Calculated properties

With HSE06, we obtain for the mercury chloride HgCl2 (No. 62) a calculated bandgap of 4.11 eV. Measurements on it find a band gap of 4.4 eV.
Calculations on the sodium terbium tungsten oxide NaTbW2O8 (No. 1) with HSE06 (remark: 4f levels left out) yield a calculated bandgap of 5.04 eV.
With HSE06, we obtain for W2Se3S (No. 187) a calculated bandgap of 1.23 eV.
With PBE0, we obtain for the rubidium bismuth fluoride RbBi2F7 (No. 35) a calculated bandgap of 6.22 eV.
Calculations on the potassium scandium selenide KScSe2 (No. 166) with an optimally tuned hybrid with spin-orbit coupling yield a calculated bandgap of 2.75 eV.
With HSE06, we obtain for the calcium manganese arsenide CaMnAs2 (No. 44) a calculated bandgap of 0.26 eV.
With HSE06, we obtain for CrO2F2 (No. 113) a calculated bandgap of 4.31 eV.
With r2SCAN, we obtain for the rubidium strontium hafnium oxide Rb2SrHfO4 (No. 82) a calculated bandgap of 3.60 eV.
Calculations on AgPb2SbTe4 (No. 65) with HSE06 yield a calculated bandgap of 0.00 eV.
With DD-r2SCANH with spin-orbit coupling, we obtain for Ca6La6O3(BO3)8 (No. 8) a calculated bandgap of 7.62 eV.
With HSE06, we obtain for LiBePO4 (No. 33) a calculated bandgap of 8.46 eV.
Calculations on the lutetium scandium selenide Lu2ScSe4 (No. 65) with r2SCAN+rVV10 yield a calculated bandgap of 0.00 eV.